We ran r2SCAN + SOC on CsHgNbCl6 in P312, trigonal and found that its spin-orbit-induced spin splitting in the valence band is 4 meV, its CB spin splitting is 29 meV and its SOC-induced spin-splitting parameter α (conduction band) is 0.17 eV Å.